First-principles data

tetragonal ZrTiAuIn (space group P4mm, No. 99) / r2SCAN meta-GGA / field gradient Vzz (Zr): 2.96 ×10²¹ V/m² / field gradient's asymmetry (Zr): 0.00 / quadrupole coupling size (Zr): 12.6 MHz / highest NQR line (Zr): 3.78 MHz / field gradient Vzz (Ti): 1.92 ×10²¹ V/m² / field gradient's asymmetry (Ti): 0.00
monoclinic Y₄Mg₃Rh₂ (space group P2/m, No. 10) / r2SCAN meta-GGA / field gradient Vzz (Rh): 9.33 ×10²¹ V/m² / field gradient's asymmetry (Rh): 0.77
orthorhombic Mn₂NiRh₅ (space group Pbam, No. 55) / r2SCAN meta-GGA / field gradient Vzz (Mn): 0.87 ×10²¹ V/m² / field gradient's asymmetry (Mn): 0.85 / quadrupole coupling size (Mn): 6.98 MHz / highest NQR line (Mn): 1.89 MHz / field gradient Vzz (Ni): 1.02 ×10²¹ V/m² / field gradient's asymmetry (Ni): 0.72
rhombohedral InTi₃S₆ (space group R3̄, No. 148) / r2SCAN meta-GGA / field gradient Vzz (In): -4.89 ×10²¹ V/m² / field gradient's asymmetry (In): 0.00 / quadrupole coupling size (In): 91.4 MHz / highest NQR line (In): 15.2 MHz / field gradient Vzz (S): 1.12 ×10²¹ V/m² / field gradient's asymmetry (S): 0.17
orthorhombic BaNiGa₃ (space group Cmcm, No. 63) / r2SCAN meta-GGA / field gradient Vzz (Ba): 6.97 ×10²¹ V/m² / field gradient's asymmetry (Ba): 0.04 / quadrupole coupling size (Ba): 39.8 MHz / highest NQR line (Ba): 19.9 MHz / field gradient Vzz (Ni): -0.41 ×10²¹ V/m² / field gradient's asymmetry (Ni): 0.61
tetragonal La₂Ga₂Sn (space group P4/mbm, No. 127) / r2SCAN meta-GGA / field gradient Vzz (La): -8.90 ×10²¹ V/m² / field gradient's asymmetry (La): 0.97 / quadrupole coupling size (La): 44.3 MHz / highest NQR line (La): 8.53 MHz / field gradient Vzz (Ga): -8.97 ×10²¹ V/m² / field gradient's asymmetry (Ga): 0.68
rhombohedral Ca₃Zn₈Ga (space group R3m, No. 160) / r2SCAN meta-GGA / field gradient Vzz (Ga): -1.62 ×10²¹ V/m² / field gradient's asymmetry (Ga): 0.00 / quadrupole coupling size (Ga): 6.71 MHz / highest NQR line (Ga): 3.35 MHz
monoclinic SrCo₄O₈ (space group C2/m, No. 12) / r2SCAN+U / field gradient Vzz (Sr): -12.2 ×10²¹ V/m² / field gradient's asymmetry (Sr): 0.21 / quadrupole coupling size (Sr): 90.3 MHz / highest NQR line (Sr): 15.0 MHz
monoclinic Nb₂V₂C₃ (space group C2/m, No. 12) / r2SCAN meta-GGA / field gradient Vzz (Nb): 5.54 ×10²¹ V/m² / field gradient's asymmetry (Nb): 0.21 / quadrupole coupling size (Nb): 42.9 MHz / highest NQR line (Nb): 7.12 MHz / field gradient Vzz (V): -6.60 ×10²¹ V/m² / field gradient's asymmetry (V): 0.31
tetragonal CaAg₆Ga₂ (space group P4/mmm, No. 123) / r2SCAN meta-GGA / field gradient Vzz (Ca): 0.41 ×10²¹ V/m² / field gradient's asymmetry (Ca): 0.00 / quadrupole coupling size (Ca): 0.403 MHz / highest NQR line (Ca): 0.086 MHz / field gradient Vzz (Ga): -1.87 ×10²¹ V/m² / field gradient's asymmetry (Ga): 0.00
D019 yttrium trialuminide (space group P6₃/mmc, No. 194) / r2SCAN meta-GGA / field gradient Vzz (Y): 1.96 ×10²¹ V/m² / field gradient's asymmetry (Y): 0.00 / field gradient Vzz (Al): 0.21 ×10²¹ V/m² / field gradient's asymmetry (Al): 0.68 / quadrupole coupling size (Al): 0.745 MHz / highest NQR line (Al): 0.208 MHz
rhombohedral Hf₂Zn₂C (space group R3̄m, No. 166) / r2SCAN meta-GGA / field gradient Vzz (Hf): 10.6 ×10²¹ V/m² / field gradient's asymmetry (Hf): 0.00 / quadrupole coupling size (Hf): 862 MHz / highest NQR line (Hf): 185 MHz / field gradient Vzz (Zn): -4.97 ×10²¹ V/m² / field gradient's asymmetry (Zn): 0.00
tetragonal CaLaBiO (space group P4/nmm, No. 129) / r2SCAN+rVV10 / field gradient Vzz (O): -1.51 ×10²¹ V/m² / field gradient's asymmetry (O): 0.00 / quadrupole coupling size (O): 0.933 MHz / highest NQR line (O): 0.280 MHz
orthorhombic Ba₂CrN₃ (space group Cmcm, No. 63) / r2SCAN meta-GGA / field gradient Vzz (Ba): 11.2 ×10²¹ V/m² / field gradient's asymmetry (Ba): 0.28 / quadrupole coupling size (Ba): 63.9 MHz / highest NQR line (Ba): 32.3 MHz / field gradient Vzz (Cr): -3.11 ×10²¹ V/m² / field gradient's asymmetry (Cr): 0.28
tetragonal Ru₂AlB₂ (space group I4/mmm, No. 139) / r2SCAN meta-GGA / field gradient Vzz (Ru): -8.13 ×10²¹ V/m² / field gradient's asymmetry (Ru): 0.00 / quadrupole coupling size (Ru): 90.4 MHz / highest NQR line (Ru): 27.1 MHz / field gradient Vzz (Al): 0.47 ×10²¹ V/m² / field gradient's asymmetry (Al): 0.00
rhombohedral Fr₂NaRh₃F₁₂ (space group R3̄m, No. 166) / r2SCAN meta-GGA / field gradient Vzz (Fr): -2.01 ×10²¹ V/m² / field gradient's asymmetry (Fr): 0.00 / field gradient Vzz (Na): -0.005 ×10²¹ V/m² / field gradient's asymmetry (Na): 0.00 / quadrupole coupling size (Na): 0.013 MHz / highest NQR line (Na): 0.007 MHz